DFT results

Calculations on RbCeNiSe3 (Cmcm, no. 63) with r2SCAN+rVV10 yield a maximum spin moment within an atomic sphere of 1.00 μ_B.
Calculations on TiMnP (Pnma, no. 62) with r2SCAN yield a plasma frequency of 1.74 eV, a v_F,rms of 2.77 ×10⁵ m/s, a product of resistivity and mean free path of 47.5 ×10⁻¹⁶ Ω m², a lowest plasma frequency ω_p of 1.46 eV, an ω_p,max of 1.87 eV and a ρ_0λ along the best axis of 40.4 ×10⁻¹⁶ Ω m².
With r2SCAN+rVV10, we obtain for L11 silver antimony ditelluride a tellurium electric field gradient (V_zz) of 1.09 ×10²¹ V/m² and an asymmetry parameter of the electric field gradient at Te of 0.00.
With r2SCAN, we obtain for PtPb2 (I4/mcm, no. 140) a mean atomic volume of 23.8 Å^3/atom.
With r2SCAN, we obtain for La2Rh3Pt (R-3m, no. 166) a plasma frequency of 3.42 eV, a v_F,rms of 3.80 ×10⁵ m/s, a product of resistivity and mean free path of 16.9 ×10⁻¹⁶ Ω m², a lowest plasma frequency ω_p of 3.41 eV, an ω_p,max of 3.44 eV and a ρ_0λ along the best axis of 16.7 ×10⁻¹⁶ Ω m².
With r2SCAN+rVV10, we obtain for C10H18OS4 (P2_1, no. 4) an average C Bader charge of 0.02 e, an average H Bader charge of 0.06 e, an average O Bader charge of -1.21 e and an average S Bader charge of -0.03 e.
With r2SCAN, we obtain for Ca2LaNi4Ga2 (C2/m, no. 12) an elastic modulus c11 of 101 GPa, an elastic modulus c12 of 47.0 GPa, an elastic modulus c13 of 53.3 GPa, an elastic modulus c22 of 143 GPa, an elastic modulus c23 of 60.0 GPa and an elastic modulus c33 of 116 GPa.
Calculations on Cs4HoY3Se8 (R-3m, no. 166) with r2SCAN+rVV10 shifted to the HSE06 gap yield a n_o(589 nm) of 2.45 and an index of refraction along c at a wavelength of 589 nm of 2.36.